Simulation summary

Ga5As2Sb3 [R3m], +2% biaxial strain in the (0001) plane
functional: GGA-PBEsol
V/N: 27.0 A^3/atom

hexagonal Co9 Fe1 [P-6m2], +4.5% uniaxial strain parallel to [1-100]
functional: GGA-PBE
V/N: 11.1 A^3/atom

LaH2F [P6/mmm], -2% uniaxial strain along [11-20]
functional: GGA-PBEsol
computed minimum direct energy gap: 2.329 eV

Li4In3GaSe8 [R3m], +1% biaxial strain in the (0001) plane
functional: GGA-PBE
remark: doubtful: the gap is so narrow that the bands may be crossed or inverted
computed minimum direct energy gap: 0.069 eV

orthorhombic Co1 Pd1 [Cmmm], uniaxially strained by +2% along [001], zero transverse strain
functional: GGA-PBEsol
average nearest-neighbor distance ⟨dNN⟩: 2.535 angstrom
minimum distance from Co to its nearest neighbors: 2.504 angstrom
longest Co–neighbour distance in the first coordination sphere: 2.636 angstrom

cubic ordered Ge0.125Si0.875 [P-43m]
functional: PET-OMAD-S (machine-learned potential)
lowest zone-center optical phonon frequency (negative if imaginary): 110.0 cm⁻¹

trigonal Al3 As5 Ga3 Sb1 [P3m1], (0001) biaxial strain, ε = -1%
functional: GFN1-xTB (tight binding)
remark: without LO-TO splitting
maximum zone-center phonon frequency (no LO-TO splitting): 354 cm⁻¹

Heusler LiAg2In [Fm-3m]
functional: DFT-LDA
density of states within about 0.2 eV of the Fermi energy: 0.281 states/eV per atom
average band velocity magnitude at EF: 12.38 10⁵ m/s

monoclinic Ge3 Pb1 [Cm]
functional: GGA-PBEsol
D_calc: 6.583 g cm⁻³
average nearest-neighbor distance ⟨dNN⟩: 2.536 angstrom
unit cell dimension a: 13.98 angstrom
b: 4.156 angstrom
c lattice constant: 12.22 angstrom
conventional unit-cell parameter β: 115.0 degrees

MnBr2, sheet, on the lattice of FeBr2
functional: GGA-PBEsol
ionization energy: 5.48 eV

Al3As2Sb [P3m1], -3% biaxial strain in the (11-20) plane
functional: GGA-PBE
strain perpendicular to the (11-20) plane: 2.020 %

monoclinic B3 Bi1 Co4 O10 [Cm]
functional: PBE+U
largest single-site spin moment (m_max): 2.740 μ_B